1. loss of one H atom from adsorbed CH₃CH₂I to the Mo(110) surface, leaving CH₃CHI* and H*, at a CH₂CHCHCH₂ precoverage of 1.8 per nm², 1.12 nm² of surface per periodic cell: r2SCAN+rVV10//rev-vdW-DF2 (remark: the same calculation in rev-vdW-DF2 missed its lab check on clean surfaces' barriers; the layer has a lower arrangement that the search missed; any barrier to entering the layer is left out; only an estimate, as no saddle converged; a reactant or product has no intact minimum; further bonds break past the saddle) E_TS relative to the gas-phase reactant -1.18 eV
2. Ti5Si3 (P63/mcm), Ar trapped at a vacancy of Si: RPBE on rescaled r2SCAN geometries (remark: not checked against measurements) common logarithm of the vacancy content per matrix atom that puts half of the Ar in Ar–vacancy complexes at 100 °C -13.3, common logarithm of the vacancy content per matrix atom that puts half of the Ar in Ar–vacancy complexes at 400 °C -8.1, common logarithm of the vacancy content per matrix atom that puts half of the Ar in Ar–vacancy complexes at 800 °C -5.6
3. Ir (Fm3̄m, cubic), random substitution of iridium by fluorine, defect-to-lattice-site ratio 2.9:100: DFT (PBEsol) (remark: many defects may have changed form on relaxing; not fully relaxed) typical spacing from one fluorine atom to the closest other fluorine atom 4.24 Å, typical nearest-neighbor distance from F to Ir 2.30 Å, typical spacing from one iridium atom to the closest other iridium atom 2.69 Å
4. alpha-quartz SiO₂, Zr substitutional on Si adjacent to an O interstitial, lowest-energy configuration for each charge state: HSE06 hybrid DFT (remark: depends on the cell's size; not checked against measurements) pressure coefficient of the (-1/-2) charge transition level with respect to the valence band edge 65 meV/GPa, pressure coefficient of the (-1/-2) transition level relative to the conduction band, as depth below the CBM 40 meV/GPa
5. solid Mg(C9H15BN)2 (C9H15BN has SMILES CC1=CB(N(C)C)C=C(C)[CH-]1), molecular crystal, SG P21/c, 2 f.u./primitive cell: rev-vdW-DF2 average Mg–B bond length 2.455 Å, average Mg–C bond length 2.391 Å, intermolecular d_min(N···H) 2.66 Å, closest intermolecular H···H contact 2.21 Å, intermolecular d_min(C···H) 2.88 Å
6. slab model of the tetragonal Hf₀.₅Zr₀.₅O₂ (101) surface (P42/nmc, free-standing, 6 cation layers), indexed on a 3.6 × 3.6 × 5.2 Å cell, Hf and Zr in alternate planes, bare, doped with 1 Ce for Hf per 45 Å² cell, dopants in the second cation layer: one-shot HSE06 on r2SCAN+rVV10 orbitals and geometries (remark: the same calculation in r2SCAN+rVV10 missed its lab check) Ce segregation energy relative to the film centre, negative when favourable 0.008 eV per Ce
7. 4H-SiC, S substitutional on C adjacent to a C vacancy, 4H polytype, charge +1, spin 1/2, on the hexagonal site of C and the quasi-cubic site of C, about Cs symmetry, nucleus: Si with 3 C at 1.88 to 1.91 Å, with the most spin, mean of 2 alike: HSE06 hybrid DFT (remark: the isotropic part lacks core polarization) isotropic HFCC of ²⁹Si -222 MHz, anisotropic part b of the silicon-29 hyperfine interaction (where A∥ = a + 2b) -29.5 MHz
8. fluorinated anatase TiO2(101), with 5.2 terminal F and 5.2 bridging F per nm², after adsorbing 5.2 HF per nm², reaction HF(g) → HF(surface, split or whole), 1.16 nm² cell: RPBE//r2SCAN+rVV10 (remark: not checked against measurements; a rebuilt layer, which a real surface needn't reach) mean reaction energy between zero coverage and this coverage -0.62 eV, mean ΔE_rxn from 3.4 nm⁻² up to this coverage -0.86 eV
9. gaseous PO2F, name: fluorodioxophosphorus: binary-encounter-Bethe (BEB) theory on Hartree-Fock orbitals with an ωB97M-V threshold (remark: this method missed its lab check) peak value of the total electron ionisation cross-section Q_ion 5.57 Å²
10. bare Ni(111), ordered monolayer of the thiol C11H25NS (R-SH → RS* + ½ H2, R = 11-aminoundecyl): optB88-vdW on rev-vdW-DF2 geometries (remark: this kind of calculation missed its lab check) most favourable monolayer density in terms of energy per molecule (of 3.85, 4.81 and 5.5) 5.50 molecules/nm²
11. the gas-phase abstraction Pt(MeCp)(CH3)3 + O → Pt(cyclo[C(CH2)CHCHCHCH])(CH3)3 + OH: ωB97M-V//ωB97X-D3(BJ) Eckart tunneling correction factor for the highest transition state at 100 °C 1.9, Eckart tunneling correction factor for the highest transition state at 200 °C 1.5, Eckart tunneling correction factor for the highest transition state at 300 °C 1.3, Eckart tunneling correction factor for the highest transition state at 400 °C 1.2
12. C (Fd3̄m, cubic), Al on a lattice site adjacent to N on a lattice site, charge +1, spin 1/2, about Cs symmetry, nucleus: C with 4 C at 1.52 to 1.55 Å, 2.36 Å from the atom with the most spin, mean of 2 alike, the higher in isotropic coupling's size of 2 such: DD-PBE0 on HSE06 geometries (remark: probably depends on the cell's size) isotropic ¹³C hyperfine coupling constant 7.06 MHz, dipolar ¹³C hyperfine coupling constant T (A∥ = a_iso + 2T) 3.32 MHz, Voronoi spin population of the atom 0.022 electrons
13. amorphous In-Zn oxide (In:Zn = 5:1), O atom (bonded to 4 In; 3.94 Å from the defect) at an O vacancy with one H 2.3 Å away (charge -1; as H on metal; the missing O was bonded to 1 In and 2 Zn; the metals nearest to the vacant site are Zn at 1.5 Å, Zn at 1.6 Å, In at 1.8 Å, In at 3.0 Å and In at 3.7 Å): r2SCAN meta-GGA (remark: such values missed their lab check; a learned potential made the glass; it may ionize in a larger cell; metals trap two of the electrons, and in HSE06 such forms are almost never as stable as charge +1) ¹⁷O QCC (C_Q) 1.98 MHz, EFG asymmetry parameter η 0.71
14. decomposition of adsorbed CC(O)O to adsorbed CO₂ and adsorbed atomic carbon on the Pt(111) surface: optB88-vdW//rev-vdW-DF2 (remark: not checked against measurements) reaction energy for separately adsorbed reactants and products -0.70 eV
15. gaseous Ni(OH)(iPr-amd), name: (N,N'-diisopropylacetamidinato)(hydroxo)nickel: binary-encounter-Bethe (BEB) theory on Hartree-Fock orbitals with an ωB97M-V threshold (remark: not checked against measurements) peak value of the total electron ionisation cross-section Q_ion 27.5 Å², E(σ_max) for electron-impact ionization 84 eV
16. amorphous indium-gallium oxide (3:1 In:Ga), O atom (neighbours Ga at 1.93 Å (which has 5 O), In at 2.12 Å (6 O), In at 2.16 Å (6 O), In at 2.33 Å (5 O); 2.7 Å from the defect) at an O vacancy holding one H (charge +1; as H on metal; the missing O was bonded to 3 In and 1 Ga; nearest metals In at 2.1 Å, Ga at 2.2 Å, In at 2.2 Å, In at 2.5 Å and In at 3.4 Å): LAK on r2SCAN geometries (remark: such values missed their lab check; a learned potential made the glass) ¹⁷O QCC (C_Q) 1.78 MHz, EFG asymmetry parameter η 0.18